{"formula": "MoTi2N3", "sg": "I4/mmm", "xc": "GGA-PBE", "density of states within about 0.2 eV of the Fermi level [states/eV per atom]": 0.498}
{"formula": "antifluorite Li2S", "sg": "Fm-3m, No. 225", "xc": "revPBE", "calculated smallest direct gap [eV]": 4.054}
{"formula": "rock-salt HfC", "sg": "Fm-3m", "xc": "DFT-LDA", "volume [Å³/atom]": 12}
{"formula": "L12 Ni3Sn", "sg": "Pm-3m", "xc": "r²SCAN", "remark": "doubtful: the average over energy may be far from the value at the Fermi level itself, and can even change the other way", "density of states within about 0.2 eV of the Fermi level [states/eV per atom]": 0.673}
{"formula": "cubic ZrN", "case": "-1.5% (001) biaxial strain", "xc": "GGA-PBEsol", "remark": "without LO-TO splitting", "top optical phonon [cm-1]": 544}
{"formula": "trigonal SrMg2Sb2 (strontium magnesium antimonide)", "sg": "P-3m1, No. 164", "case": "+1% (0001) biaxial strain", "xc": "GGA-PBEsol", "calculated smallest direct gap [eV]": 1.327}
{"formula": "HT-LiCoO2", "case": "external pressure of 1.5 GPa", "xc": "GGA-PBEsol", "lattice constant a [Å]": 2.808, "lattice constant c [Å]": 13.75, "density [g/cm³]": 5.193, "mean distance to the nearest neighbour [Å]": 1.947, "shortest distance from O to its first shell of neighbours [Å]": 1.905, "longest distance from O to its first shell of neighbours [Å]": 2.072, "lab value": "LiCoO2 (R-3m) at ambient pressure: a = 2.817, c = 14.059 Å (powder); LiCoO2 (layered rhombohedral, R-3m) at ambient pressure: density = 5.05 g/cm³"}
{"formula": "trigonal ScInN2 (scandium indium nitride)", "sg": "P3m1, No. 156", "xc": "PET-OMat-S (machine-learned potential)", "shear modulus (Hill average) [GPa]": 50.11, "Young's modulus (Hill average) [GPa]": 133.0, "elastic constant C11 [GPa]": 211.4, "elastic constant C12 [GPa]": 105.2, "elastic constant C13 [GPa]": 90.93, "elastic constant C33 [GPa]": 166.7}